| crystal | system | method | remark | result |
|---|---|---|---|---|
| C_O with an additional F near the a-SiO₂/a-InGaZnO₄ interface, model 2 | 3.7 Å from interface 1 on the amorphous InGaZnO₄ side | TASK | one site in one model; the glass itself may hold the carrier; includes a wider rearrangement of the stack; an unsure charge correction; the same calculation in HSE06 missed its lab check | (+5/+3) charge transition level above the a-InGaZnO₄ VBM 1.91 eV; (+3/+1) charge transition level above the a-InGaZnO₄ VBM 2.37 eV |
| C replacing O, plus added H, near the interface of an amorphous Al₂O₃ layer on amorphous InGaZnO₄ | 3.5 Å from interface 2 on the amorphous InGaZnO₄ side | TASK | one site in one model; a metastable level in HSE06; the glass itself may hold the carrier; includes a wider rearrangement of the stack; an unsure charge correction; the same calculation in HSE06 missed its lab check | (+4/+3) charge transition level above the a-InGaZnO₄ VBM 0.53 eV; (+3/+2) charge transition level above the a-InGaZnO₄ VBM 1.92 eV; (+2/+1) charge transition level above the a-InGaZnO₄ VBM 1.60 eV |